Calculated properties

Task: estimate the r2SCAN result for the rhombohedral CaCu2Si (10-10) surface (#166) (t_film = 7.1 Å).
Answer: average nearest-neighbour interatomic distance 2.466 Å, extent of the slab's atomic coordinates along the surface normal 6.291 Å and minimum nearest-neighbour distance 2.306 Å

Task: estimate the HSE06 result for the pyrite-type GeN2 (001) surface (#205) (t_film = 7.0 Å).
Answer: average nearest-neighbour interatomic distance 1.609 Å, extent of the slab's atomic coordinates along the surface normal 5.586 Å and minimum nearest-neighbour distance 1.428 Å

Q: What does r2SCAN give for the hexagonal La2GaAl2Ge (11-20) surface (#187) (t_film = 4.3 Å)?
A: The average nearest-neighbour interatomic distance is 2.698 Å, the extent of the slab's atomic coordinates along the surface normal is 2.675 Å and the minimum nearest-neighbour distance is 2.404 Å.

Q: What does HSE06 give for the (100) surface of MgCd2S3 (Cmc21) (6.1 Å film)?
A: The average nearest-neighbour interatomic distance is 2.453 Å, the extent of the slab's atomic coordinates along the surface normal is 4.205 Å and the minimum nearest-neighbour distance is 2.446 Å.

Q: What does PBEsol give for the monoclinic K2PuCl6 (110) surface (#12) (t_film = 11.7 Å)?
A: The average nearest-neighbour interatomic distance is 2.692 Å and the minimum nearest-neighbour distance is 2.560 Å.

Q: What does r2SCAN give for the chalcopyrite copper gallium diselenide (110) surface (t_film = 7.9 Å)?
A: The average nearest-neighbour interatomic distance is 2.361 Å, the extent of the slab's atomic coordinates along the surface normal is 6.675 Å and the minimum nearest-neighbour distance is 2.308 Å.

Q: What does r2SCAN give for the orthorhombic ScRh6Ga5 (010) surface (#65) (t_film = 12.8 Å)?
A: The average nearest-neighbour interatomic distance is 2.563 Å, the extent of the slab's atomic coordinates along the surface normal is 11.07 Å and the minimum nearest-neighbour distance is 2.526 Å.

Q: What does r2SCAN give for the (10-10) surface of Ti2ZnAl3 (P63/mmc) (4.4 Å film)?
A: The average nearest-neighbour interatomic distance is 2.588 Å, the extent of the slab's atomic coordinates along the surface normal is 3.305 Å and the minimum nearest-neighbour distance is 2.456 Å.

Task: estimate the r2SCAN result for the (110) surface of La2PdGa (P4/mmm) (10.3 Å film).
Answer: average nearest-neighbour interatomic distance 2.984 Å, extent of the slab's atomic coordinates along the surface normal 7.916 Å and minimum nearest-neighbour distance 2.913 Å

Task: estimate the r2SCAN result for the (110) surface of LaY3Ag2 (P4/mmm) (5.1 Å film).
Answer: average nearest-neighbour interatomic distance 2.978 Å, extent of the slab's atomic coordinates along the surface normal 2.531 Å and minimum nearest-neighbour distance 2.921 Å

Task: estimate the r2SCAN result for the monoclinic Ba2Sr8Mg (110) surface (#12) (t_film = 6.1 Å).
Answer: average nearest-neighbour interatomic distance 3.906 Å, extent of the slab's atomic coordinates along the surface normal 6.106 Å and minimum nearest-neighbour distance 3.719 Å

Task: estimate the PBEsol result for a (110) film of Ti2TaMo3 (about 9 Å thick, with Nb for the outermost Ti).
Answer: average nearest-neighbour interatomic distance 2.650 Å, distance between the outermost atomic planes 6.674 Å and d_NN between a substituted site and the rest of the film 2.666 Å

Task: estimate the HSE06 result for the orthorhombic K2TlPO4 (100) surface (#44) (t_film = 8.5 Å).
Answer: average nearest-neighbour interatomic distance 1.917 Å, extent of the slab's atomic coordinates along the surface normal 7.926 Å and minimum nearest-neighbour distance 1.520 Å

Q: What does r2SCAN give for the tetragonal HfTiMoNi (110) surface (#99) (t_film = 9.0 Å)?
A: The average nearest-neighbour interatomic distance is 2.561 Å, the extent of the slab's atomic coordinates along the surface normal is 6.850 Å and the minimum nearest-neighbour distance is 2.505 Å.

Task: estimate the r2SCAN result for the orthorhombic Sc3PdO (110) surface (#63) (t_film = 12.7 Å).
Answer: average nearest-neighbour interatomic distance 2.299 Å, extent of the slab's atomic coordinates along the surface normal 11.59 Å and minimum nearest-neighbour distance 2.116 Å

Task: estimate the r2SCAN result for the monoclinic CoNiSi2 (001) surface (#4) (t_film = 8.8 Å).
Answer: average nearest-neighbour interatomic distance 2.290 Å, extent of the slab's atomic coordinates along the surface normal 7.356 Å and minimum nearest-neighbour distance 2.264 Å

Task: estimate the HSE06 result for the cubic AcSCl (110) surface (#216) (t_film = 17.2 Å).
Answer: average nearest-neighbour interatomic distance 2.980 Å, extent of the slab's atomic coordinates along the surface normal 15.50 Å and minimum nearest-neighbour distance 2.858 Å

Task: estimate the r2SCAN result for the L12 VPd3 (111) surface (t_film = 8.9 Å).
Answer: average nearest-neighbour interatomic distance 2.637 Å, extent of the slab's atomic coordinates along the surface normal 6.729 Å and minimum nearest-neighbour distance 2.622 Å

Q: What does r2SCAN give for the monoclinic Ti4C2O (001) surface (#12) (t_film = 4.6 Å)?
A: The average nearest-neighbour interatomic distance is 2.073 Å, the extent of the slab's atomic coordinates along the surface normal is 2.719 Å and the minimum nearest-neighbour distance is 2.056 Å.

Q: What does HSE06 give for the (100) surface of CdSe (Pmmn) (6.5 Å film)?
A: The average nearest-neighbour interatomic distance is 2.615 Å, the extent of the slab's atomic coordinates along the surface normal is 4.651 Å and the minimum nearest-neighbour distance is 2.580 Å.

Q: What does HSE06 give for the (100) surface of HgZn4Te5 (I-4m2) (4.4 Å film)?
A: The average nearest-neighbour interatomic distance is 2.598 Å, the extent of the slab's atomic coordinates along the surface normal is 2.877 Å and the minimum nearest-neighbour distance is 2.575 Å.

Q: What does r2SCAN give for the tetragonal ordered Hf0.5Ti1.5Pd (110) surface (#99) (t_film = 8.8 Å)?
A: The average nearest-neighbour interatomic distance is 2.666 Å, the extent of the slab's atomic coordinates along the surface normal is 6.691 Å and the minimum nearest-neighbour distance is 2.601 Å.

Q: What does r2SCAN give for the orthorhombic Zr2TiN (100) surface (#71) (t_film = 4.9 Å)?
A: The average nearest-neighbour interatomic distance is 2.104 Å, the extent of the slab's atomic coordinates along the surface normal is 3.234 Å and the minimum nearest-neighbour distance is 2.041 Å.

Task: estimate the r2SCAN result for the tetragonal TaW2Mo4 (110) surface (#107) (t_film = 8.9 Å).
Answer: average nearest-neighbour interatomic distance 2.654 Å, extent of the slab's atomic coordinates along the surface normal 6.746 Å and minimum nearest-neighbour distance 2.617 Å

Q: What does PBEsol give for the (100) surface of EuPtGe3 (I4mm) (6.7 Å film)?
A: The average nearest-neighbour interatomic distance is 2.588 Å, the extent of the slab's atomic coordinates along the surface normal is 4.738 Å and the minimum nearest-neighbour distance is 2.402 Å.

Task: estimate the HSE06 result for the trigonal GaSiO3 (11-20) surface (#162) (t_film = 9.4 Å).
Answer: average nearest-neighbour interatomic distance 1.756 Å, extent of the slab's atomic coordinates along the surface normal 8.755 Å and minimum nearest-neighbour distance 1.626 Å

Q: What does r2SCAN give for the hexagonal Zr3Ni4Si2 (10-10) surface (#189) (t_film = 5.4 Å)?
A: The average nearest-neighbour interatomic distance is 2.428 Å, the extent of the slab's atomic coordinates along the surface normal is 4.144 Å and the minimum nearest-neighbour distance is 2.403 Å.

Task: estimate the HSE06 result for the (100) surface of In2PAs (Pmn21) (10.6 Å film).
Answer: average nearest-neighbour interatomic distance 2.569 Å, extent of the slab's atomic coordinates along the surface normal 9.178 Å and minimum nearest-neighbour distance 2.510 Å

Task: estimate the HSE06 result for the trigonal Hf2CN4 (11-20) surface (#164) (t_film = 8.8 Å).
Answer: average nearest-neighbour interatomic distance 1.698 Å, extent of the slab's atomic coordinates along the surface normal 7.741 Å and minimum nearest-neighbour distance 1.222 Å

Q: What does r2SCAN give for the tetragonal NbW4Mo5 (101) surface (#123) (t_film = 9.3 Å)?
A: The average nearest-neighbour interatomic distance is 2.621 Å, the extent of the slab's atomic coordinates along the surface normal is 8.359 Å and the minimum nearest-neighbour distance is 2.548 Å.

Task: estimate the PBEsol result for a thin (100)-oriented layer of Mn2ZrGe2 (thickness ≈ 8 Å, indices referred to the ordered cell, Ni substituted for the outermost Mn).
Answer: average nearest-neighbour interatomic distance 2.432 Å, distance between the outermost atomic planes 5.995 Å and d_NN between a substituted site and the rest of the film 2.318 Å

Task: estimate the r2SCAN result for the orthorhombic Ba3Ge4 (010) surface (#71) (t_film = 12.4 Å).
Answer: average nearest-neighbour interatomic distance 2.914 Å, extent of the slab's atomic coordinates along the surface normal 10.46 Å and minimum nearest-neighbour distance 2.431 Å